r2SCAN+rVV10 predicts that zinc-blende BP (F-43m) (-0.8% uniaxial strain along [001]) has an energy relative to the unstrained cell of 0.833 meV/atom and a uniaxial stress, positive in tension of -2.709 GPa. HSE06 predicts that KInCl3 (R3) (+0.5% biaxial strain in the (0001) plane) has a calculated smallest direct gap of 3.391 eV.